Simulation summary

According to r2SCAN meta-GGA, an O atom (bonded to 1 In and 2 Zn; 2.87 Å from the defect) at an O vacancy (charge 0; the missing O was bonded to 1 Ga and 2 Zn; nearest metals Ga at 1.5 Å, Zn at 1.7 Å, Zn at 2.8 Å, In at 3.1 Å and Ga at 3.6 Å) in underdense amorphous InGaZnO4 of density 4.75 g/cm³ (remark: not checked against measurements; a learned potential made the glass; with the core hole its sign may differ) has an initial-state O 1s binding-energy shift (relative to its element's mean in the defect-free film) of -0.35 eV and an initial-state O 1s binding-energy shift (relative to the same atom without the defect) of 0.20 eV.